Simulation summary

According to DFT (r2SCAN), AgCd2AlSe4 (Cm) has an E_f of -0.69 eV per atom.